DFT results

silver ditungstate (space group C2/m, No. 12) was studied in r²SCAN, where its closest W–O contact distance equals 1.76 angstrom and its closest Ag–O contact distance equals 2.33 angstrom.

Within r2SCAN+rVV10, Au1 Br2 K5 O2 (space group Pbam, No. 55) is found to have an O-site Vzz of 11.0 ×10²¹ V/m², an asymmetry parameter η of the O EFG tensor of 0.02, an O NQCC (absolute value) of 6.83 MHz, a highest pure quadrupole resonance frequency of oxygen of 2.05 MHz, a Br-site Vzz of 1.59 ×10²¹ V/m² and an asymmetry parameter η of the Br EFG tensor of 0.39.

RbKAu2Te2 (space group P-3m1) was studied in r2SCAN+rVV10, where its Im ε_inter at ħω = 0.5 eV equals 14, its Im ε_inter at ħω = 0.75 eV equals 8.2, its Im ε_inter at ħω = 1 eV equals 5.9, its Im ε_inter at ħω = 1.25 eV equals 4.7, its Im ε_inter at ħω = 1.5 eV equals 4.1 and its Im ε_inter at ħω = 2 eV equals 3.5.

Within HSE06, C₂₁H₁₃CdNO₄ (space group P1̄, No. 2) is found to have a computed min. direct gap of 3.59 eV and a computed electronic band gap Eg with SOC included of 3.54 eV.